## the reaction SiF2I* → SiFI* + F* on Si-terminated Mo5Si3(110)
rev-vdW-DF2 results
TS Si···F distance (bond cleavage): 2.00 angstrom
absolute value of the transition-state imaginary frequency, frozen slab: 64 cm-1
net atomic Bader charges summed over the adsorbate in the transition state: -0.67 e
zero-point vibrational energy correction to the forward reaction barrier: -0.03 eV